Simulation summary

AgAuNi$_{7}$PdSr$_{2}$ (space group P$\bar{6}$m2, No. 187)
functional: WC
remark: doubtful: it includes the strain energy of another functional's geometry
energy of mixing ΔE$_{mix}$ (reference states: Sr$_{2}$AgPdAu$_{8}$ and Sr$_{2}$AgPdNi$_{8}$, both in space group P$\bar{6}$m2): 26.77 meV per atom